## ordered Ag₂In₀.₅Ga₀.₅O₄ (I4̄)
DFT (LDA) results
remark: doubtful: it includes the strain energy of another functional's geometry
energy relative to the composition-weighted average of Ag₂InO₄ and Ag₂GaO₄ in their I41/a forms: 12.34 meV/atom